Calculated properties

compound & symmetry & functional & result \\
\hline
MgTaCu2 & Pmmm, No. 47 & PBEsol & enthalpy of formation 0.04 eV atom⁻¹ \\
AuSbF6 & R-3 & TASK & average electron effective mass 0.68 m₀ \\
ordered Hg0.75Mg0.25Se & R3m, No. 160 & r²SCAN & enthalpy of formation -0.55 eV atom⁻¹ \\
RhNiSi4 & R-3m, No. 166 & OFR2 & mean atomic volume 14.0 Å^3/atom \\